DFT-PBEsol predicts that SrTiIrGa (space group F-43m) has a C44 of 8.09 GPa, a ν_VRH of 0.438, a polycrystalline longitudinal sound velocity of 3.840 km s⁻¹, a transverse acoustic velocity v_T in polycrystalline form of 1.277 km s⁻¹ and a θ_D^el of 166.3 K.
DFT-r2SCAN predicts that Ta2W4Mo (space group R-3m) (uniaxial [0001] strain of +1.6%, laterally clamped) has a min. optical phonon freq. at Γ (imag. as negative) of 129.8 cm^-1.
DFT-r2SCAN gives CoCu2In2 (space group P3m1) (under 16 GPa pressure) (remark: without LO-TO splitting) a top zone-centre optical mode of 259 cm^-1.
DFT-r2SCAN predicts that LuMoN3 (space group Ama2) has an atomic volume of 14.0 Å³ per atom.